First-principles data

Q: What does ωB97X-D3(BJ) give for gaseous SiF(NH2) (name: amidofluorosilicon)?
A: The Hirshfeld charge on the Si atom is 0.28 e, the Hirshfeld charge on the F atom is -0.22 e and the Hirshfeld charge on the amido ligand is -0.06 e.

Task: estimate the rev-vdW-DF2//r2SCAN+rVV10 result for the reaction [C4H9S]* + AlCl3 → Cl* + [C4H9S]AlCl2* at a full inhibitor layer of butanethiol (bound by BuSH → C4H9S* + ½ H2; 5.7 per nm²), less one molecule per cell, on bare (0001) face of ruthenium (A = 1.57 nm² per cell) (remark: not checked against measurements).
Answer: reaction energy (from the separated reactants to the adsorbed products) -1.35 eV

Q: What does DD-r2SCAN give for a technetium-for-silicon substitution in alpha-quartz SiO2 [P3221] (minimum-energy configuration at every charge state) (remark: the spin is unsure; not checked against measurements)?
A: The transition level above valence band (0/-1) is 6.05 eV, the pressure coefficient of the transition level's height above the valence band (0/-1) is 135 meV/GPa and the pressure coefficient of the transition level's depth below the conduction band (0/-1) is -6 meV/GPa.

Task: estimate the r2SCAN-D4//ωB97X-D3(BJ) result for the gas-phase oxidative addition RhCp(CO) + HI → RhHCpI(CO) (remark: the same calculation in ωB97M-V missed its lab check on transition metals' reaction enthalpies).
Answer: reaction enthalpy at 298 K -224.9 kJ/mol